| crystal | symmetry | functional | result |
|---|---|---|---|
| orthorhombic Re₄ThSi₂ | Pnnm | r²SCAN | number of 6d electrons per thorium atom in filled states 2.9; normalized first moment of the occupied Th 6d projected density of states about EF -3.04 eV; number of 5f electrons per thorium atom in filled states 0.6; normalized first moment of the occupied Th 5f projected density of states about EF -1.86 eV; number of 5d electrons per rhenium atom in filled states 6.0; normalized first moment of the occupied Re 5d projected density of states about EF -3.01 eV |
| orthorhombic UPaCsO₆ | Imma | r²SCAN | number of 6d electrons per uranium atom in filled states 1.7; occupied U 6d band center relative to the valence band maximum -2.99 eV; number of 5f electrons per uranium atom in filled states 2.4; occupied U 5f band center relative to the valence band maximum -1.73 eV; number of 2p electrons per oxygen atom in filled states 4.6; occupied O 2p band center relative to the valence band maximum -1.82 eV |
| orthorhombic YCa₂ | Cmcm | r²SCAN | number of 4d electrons per yttrium atom in filled states 2.2; normalized first moment of the occupied Y 4d projected density of states about EF -0.69 eV |
| monoclinic C₁₆H₂₁NO₂ | P2₁ | r2SCAN+rVV10 | number of 2p electrons per carbon atom in filled states 2.9; occupied C 2p band center relative to the valence band maximum -5.07 eV; number of 1s electrons per hydrogen atom in filled states 0.7; occupied H 1s band center relative to the valence band maximum -5.33 eV; number of 2p electrons per oxygen atom in filled states 4.4; occupied O 2p band center relative to the valence band maximum -4.62 eV |
| tetragonal In₄PtPd₃Sr₂ | P4̄m2 | r²SCAN | number of 5p electrons per indium atom in filled states 2.2; normalized first moment of the occupied In 5p projected density of states about EF -2.58 eV |
| hexagonal VTiCP | P6₃mc | r²SCAN | number of 3p electrons per phosphorus atom in filled states 3.7; normalized first moment of the occupied P 3p projected density of states about EF -3.89 eV |
| monoclinic U₂MnK₃Se₆ | C2/m | r2SCAN+rVV10 | number of 3p electrons per potassium atom in filled states 6.0; occupied K 3p band center relative to the valence band maximum -14.64 eV; number of 3d electrons per manganese atom in filled states 5.3; occupied Mn 3d band center relative to the valence band maximum -3.84 eV; number of 6d electrons per uranium atom in filled states 2.2; number of 5f electrons per uranium atom in filled states 3.0 |
| ullmannite-type PdSbS | P213 | r²SCAN | number of 4d electrons per palladium atom in filled states 9.1; normalized first moment of the occupied Pd 4d projected density of states about EF -3.58 eV; number of 5s electrons per antimony atom in filled states 1.7; normalized first moment of the occupied Sb 5s projected density of states about EF -9.32 eV; number of 5p electrons per antimony atom in filled states 2.8; normalized first moment of the occupied Sb 5p projected density of states about EF -3.93 eV |
| monoclinic Nb₃PrO₉ | P2₁/c | r²SCAN | number of 5d electrons per praseodymium atom in filled states 1.1; occupied Pr 5d band center relative to the valence band maximum -2.47 eV; number of 4d electrons per niobium atom in filled states 2.5; occupied Nb 4d band center relative to the valence band maximum -3.26 eV; number of 2p electrons per oxygen atom in filled states 4.8; occupied O 2p band center relative to the valence band maximum -1.89 eV |
| trigonal Al₂ZnAu₂Y | P3̄m1 | r²SCAN | number of 4d electrons per yttrium atom in filled states 2.2; normalized first moment of the occupied Y 4d projected density of states about EF -2.40 eV; number of 5d electrons per gold atom in filled states 9.6; normalized first moment of the occupied Au 5d projected density of states about EF -5.75 eV; number of 3d electrons per zinc atom in filled states 10; normalized first moment of the occupied Zn 3d projected density of states about EF -8.03 eV |
| FePaGe2O8 | I-4m2 | r2SCAN+U | number of 4s electrons per germanium atom in filled states 0.6; occupied Ge 4s band center relative to the valence band maximum -6.89 eV; number of 4p electrons per germanium atom in filled states 0.9; occupied Ge 4p band center relative to the valence band maximum -3.78 eV; number of 2p electrons per oxygen atom in filled states 4.9; occupied O 2p band center relative to the valence band maximum -2.15 eV |
| monoclinic Al₂ZnZr₂ | C2/m | r²SCAN | number of 4d electrons per zirconium atom in filled states 3.2; normalized first moment of the occupied Zr 4d projected density of states about EF -1.54 eV; number of 3d electrons per zinc atom in filled states 9.9; normalized first moment of the occupied Zn 3d projected density of states about EF -7.54 eV; number of 3p electrons per aluminum atom in filled states 2.6; normalized first moment of the occupied Al 3p projected density of states about EF -2.48 eV |
| triclinic RuCl₂F₅ | P1̄ | r2SCAN+rVV10 | number of 4d electrons per ruthenium atom in filled states 5.3; normalized first moment of the occupied Ru 4d projected density of states about EF -5.31 eV; number of 3p electrons per chlorine atom in filled states 4.8; normalized first moment of the occupied Cl 3p projected density of states about EF -2.49 eV; number of 2p electrons per fluorine atom in filled states 5.4; normalized first moment of the occupied F 2p projected density of states about EF -4.66 eV |
| rhombohedral Ag₂Mg₄Ba | R3̄m | r²SCAN | number of 5p electrons per barium atom in filled states 6.0; normalized first moment of the occupied Ba 5p projected density of states about EF -14.22 eV; number of 4d electrons per silver atom in filled states 9.9; normalized first moment of the occupied Ag 4d projected density of states about EF -5.21 eV |
| orthorhombic SnCu₃Ni₄ | Pmma | r²SCAN | number of 3d electrons per nickel atom in filled states 9.0; normalized first moment of the occupied Ni 3d projected density of states about EF -1.61 eV; number of 3d electrons per copper atom in filled states 9.7; normalized first moment of the occupied Cu 3d projected density of states about EF -2.95 eV; number of 5s electrons per tin atom in filled states 1.4; normalized first moment of the occupied Sn 5s projected density of states about EF -8.72 eV |
| monoclinic PuCr₂K₂S₆ | C2/m | r²SCAN | number of 3p electrons per potassium atom in filled states 6.0; occupied K 3p band center relative to the valence band maximum -14.00 eV; number of 3d electrons per chromium atom in filled states 4.7; occupied Cr 3d band center relative to the valence band maximum -2.22 eV; number of 6d electrons per plutonium atom in filled states 2.4; number of 5f electrons per plutonium atom in filled states 5.1 |
| Rb3LaO3 | Imma | r²SCAN | number of 4p electrons per rubidium atom in filled states 5.9; occupied Rb 4p band center relative to the valence band maximum -10.86 eV; number of 5d electrons per lanthanum atom in filled states 1.4; occupied La 5d band center relative to the valence band maximum -1.37 eV; number of 4f electrons per lanthanum atom in filled states 0.2; occupied La 4f band center relative to the valence band maximum -0.71 eV |
| tetragonal PtWTi₂ | P4/mmm | r²SCAN | number of 3d electrons per titanium atom in filled states 2.8; normalized first moment of the occupied Ti 3d projected density of states about EF -2.10 eV; number of 5d electrons per tungsten atom in filled states 5.2; normalized first moment of the occupied W 5d projected density of states about EF -1.95 eV; number of 5d electrons per platinum atom in filled states 8.9; normalized first moment of the occupied Pt 5d projected density of states about EF -4.14 eV |
| orthorhombic Au₂AgCa₆ | Immm | r²SCAN | number of 4d electrons per silver atom in filled states 9.9; normalized first moment of the occupied Ag 4d projected density of states about EF -4.68 eV; number of 5d electrons per gold atom in filled states 9.8; normalized first moment of the occupied Au 5d projected density of states about EF -4.96 eV |
| Sr2ZnWO6 | P21/c | r²SCAN | number of 3d electrons per zinc atom in filled states 9.9; occupied Zn 3d band center relative to the valence band maximum -4.06 eV; number of 5d electrons per tungsten atom in filled states 3.1; occupied W 5d band center relative to the valence band maximum -4.32 eV; number of 2p electrons per oxygen atom in filled states 5.1; occupied O 2p band center relative to the valence band maximum -2.25 eV |
| Ti3Ni3PdAs4 | Pm | r²SCAN | number of 3d electrons per titanium atom in filled states 3.0; normalized first moment of the occupied Ti 3d projected density of states about EF -2.38 eV; number of 3d electrons per nickel atom in filled states 8.9; normalized first moment of the occupied Ni 3d projected density of states about EF -2.33 eV; number of 4d electrons per palladium atom in filled states 9.2; normalized first moment of the occupied Pd 4d projected density of states about EF -3.94 eV |
| tetragonal Pt₄Rh₅V₄ | I4/m | r²SCAN | number of 3d electrons per vanadium atom in filled states 3.8; normalized first moment of the occupied V 3d projected density of states about EF -2.36 eV; number of 4d electrons per rhodium atom in filled states 8.2; normalized first moment of the occupied Rh 4d projected density of states about EF -3.14 eV; number of 5d electrons per platinum atom in filled states 8.9; normalized first moment of the occupied Pt 5d projected density of states about EF -3.97 eV |
| C-type CrP3O9 | Cc | r2SCAN+U | number of 3d electrons per chromium atom in filled states 4.0; occupied Cr 3d band center relative to the valence band maximum -2.17 eV; number of 3p electrons per phosphorus atom in filled states 1.1; occupied P 3p band center relative to the valence band maximum -6.48 eV; number of 2p electrons per oxygen atom in filled states 4.9; occupied O 2p band center relative to the valence band maximum -3.83 eV |
| PdPt4Cu | P4/mmm | r²SCAN | number of 4d electrons per palladium atom in filled states 9.2; normalized first moment of the occupied Pd 4d projected density of states about EF -2.84 eV; number of 5d electrons per platinum atom in filled states 9.0; normalized first moment of the occupied Pt 5d projected density of states about EF -3.22 eV; number of 3d electrons per copper atom in filled states 9.7; normalized first moment of the occupied Cu 3d projected density of states about EF -2.42 eV |
| orthorhombic TiLaN₂ | Pmmn | r²SCAN | number of 5d electrons per lanthanum atom in filled states 1.6; normalized first moment of the occupied La 5d projected density of states about EF -3.09 eV; number of 4f electrons per lanthanum atom in filled states 0.2; normalized first moment of the occupied La 4f projected density of states about EF -2.72 eV; number of 3d electrons per titanium atom in filled states 2.3; normalized first moment of the occupied Ti 3d projected density of states about EF -3.90 eV |
| orthorhombic RhY₂ | Pnma | r²SCAN | number of 4d electrons per yttrium atom in filled states 2.0; normalized first moment of the occupied Y 4d projected density of states about EF -1.77 eV; number of 4d electrons per rhodium atom in filled states 8.4; normalized first moment of the occupied Rh 4d projected density of states about EF -2.44 eV |
| monoclinic YCd₄O₁₀B₃ | Cm | r²SCAN | number of 2p electrons per oxygen atom in filled states 5.1; occupied O 2p band center relative to the valence band maximum -2.79 eV |
| monoclinic EuAsO₂I | P2₁/m | r²SCAN | number of 4p electrons per arsenic atom in filled states 1.7; occupied As 4p band center relative to the valence band maximum -6.79 eV; number of 2p electrons per oxygen atom in filled states 4.6; occupied O 2p band center relative to the valence band maximum -6.11 eV; number of 5p electrons per iodine atom in filled states 5.3; occupied I 5p band center relative to the valence band maximum -3.88 eV |
| Ta5Nb2Pt | C2/m | r²SCAN | number of 5d electrons per tantalum atom in filled states 4.0; normalized first moment of the occupied Ta 5d projected density of states about EF -1.92 eV; number of 4d electrons per niobium atom in filled states 4.3; normalized first moment of the occupied Nb 4d projected density of states about EF -1.91 eV; number of 5d electrons per platinum atom in filled states 8.8; normalized first moment of the occupied Pt 5d projected density of states about EF -4.11 eV |
| (C6H6O2)(C10H2N4) | P-1 | r2SCAN+rVV10 | number of 2p electrons per nitrogen atom in filled states 3.5; occupied N 2p band center relative to the valence band maximum -4.60 eV |
| cubic BiAu₄Ba | F4̄3m | r²SCAN | number of 6p electrons per bismuth atom in filled states 3.8; normalized first moment of the occupied Bi 6p projected density of states about EF -2.32 eV |
| tetragonal GaRuSr | P4/nmm | r²SCAN | number of 4d electrons per ruthenium atom in filled states 7.7; normalized first moment of the occupied Ru 4d projected density of states about EF -1.65 eV; number of 4s electrons per gallium atom in filled states 1.3; normalized first moment of the occupied Ga 4s projected density of states about EF -6.45 eV; number of 4p electrons per gallium atom in filled states 2.4; normalized first moment of the occupied Ga 4p projected density of states about EF -2.31 eV |